Compound  Symmetry  Case  Functional  Result
C12H12N2Te2  P-1  -  HSE06+D3  maximum first-shell bond length around tellurium 2.117 Å
AgHf2N3  #164  -  LDA  lowest zone-center optical phonon frequency (negative if imaginary) -61.21 cm⁻¹
BeCd3Te4  #121  applied [100]–[001] shear of +1.12%  HSE06  theoretical band gap 1.99 eV
In2STe2  #166  -  r²SCAN+rVV10  cell volume per atom 28.5 Å^3/atom